Simulation summary

| formula | space group | theory | result |
|---|---|---|---|
| lithium strontium antimonide LiSrSb | #62 | r2SCAN+rVV10 | heat of formation -1.14 eV atom⁻¹ |
| magnesium arsenide MgAs2 | #98 | derived from AMSET without the carriers' screening of phonons (r2SCAN's bands fitted to HSE06's, with spin-orbit coupling), and from the phonons' Boltzmann equation (r2SCAN) | n-type zT_max at 600 K with κ_lat extrapolated from 300 K 0.12 |